DFT results

r2SCAN+rVV10 predicts that perovskite SrHfO3 with 1 Bi for Sr and 1 K for Sr in 8 formula units (lowest arrangement found, stress-free, space group Pm) (remark: not checked against measurements) has an average length of the bonds to strontium of 2.680 Å, a shortest Sr–ligand distance of 2.499 Å, an effective number of nearest neighbors around Sr of 8.2, a maximum Sr displacement from the ideal position of 0.21 Å, an average length of the bonds to bismuth of 2.492 Å and a shortest Bi–ligand distance of 2.394 Å.